Formula; Space group; Theory; Band centre from the valence band top (filled shells, Se 4p) [eV]
BaAsSe₃; P2₁/c; r2SCAN+rVV10; -1.64